Calculated properties

compound  space group  case  functional  theoretical energy gap [eV]  expt.
WSnS4  P1, triclinic  -  HSEsol  0.00  -
thallium gallium diselenide  I4/mcm, tetragonal  -  HSE06 hybrid DFT  1.06  TlGaSe2 (C2/c): band gap = 1.93 eV (indirect)
Cs2GeBr6  Fm-3m  (110) surface, 15.1 Å film  PBEsol+D3  1.09  -
La2CoNiO5  P-1, triclinic  -  HSE06 hybrid DFT  2.76  -
U2Fe2Sn  P4/mbm, tetragonal  -  HISS  0.00  -
Cu2ZrS3  P2_1/m, monoclinic  2D sheet, 3 layers  HSE06+D3  1.54  -
HfTaNb2Ni4Si8  I4mm, tetragonal  -  EV93  0.00  -
La3InGe  Fmmm  (110) surface, 8.7 Å film  r2SCAN meta-GGA  0.00  -